Calculated properties

When Cs₂PbBr₃I (space group I4mm) is calculated with r²SCAN, the hole effective mass (harmonic mean over directions) is 0.354 m0. We ran GGA-PBEsol on In₆AlP₇ (space group R3m) and found that its hole effective mass (harmonic mean over directions) is 0.162 m0, its G_H is 33.66 GPa, its modulus of elasticity (Hill average) is 86.89 GPa, its elastic stiffness coefficient c11 is 120.9 GPa and its elastic stiffness coefficient c12 is 46.77 GPa. When ordered Sc₀.₅In₀.₁₂₅Al₀.₃₇₅N (space group R3m) is calculated with N12, the hole effective mass (harmonic mean over directions) is 0.596 m0. When Cd₃Mg₃S₄Se₂ (space group P3m1) is calculated with r²SCAN, the hole effective mass (harmonic mean over directions) is 0.632 m0. When Ba₂HgO₂Cl₂ (space group C2/m) is calculated with GGA-PBEsol (remark: doubtful), the hole effective mass (harmonic mean over directions) is 2.608 m0. When Al₃NP₂ (space group P3m1) is calculated with EV93, the hole effective mass (harmonic mean over directions) is 0.412 m0. We ran GGA-PBEsol on ordered Na₁.₅Li₁.₅H₂At (space group C222) and found that its hole effective mass (harmonic mean over directions) is 0.738 m0, its G_H is 14.17 GPa, its modulus of elasticity (Hill average) is 35.34 GPa, its highest Gamma-point phonon wavenumber of the calculated cell is 860.4 cm⁻¹, its mixing energy relative to Na₃H₂At and Li₃H₂At in the I4/mmm structure is 2.767 meV per atom and its Hill-averaged Poisson ratio is 0.247. When ordered Cs₀.₅K₀.₂₅Rb₀.₂₅CaSb (space group I4mm) is calculated with SCAN (remark: doubtful), the hole effective mass (harmonic mean over directions) is 2.949 m0.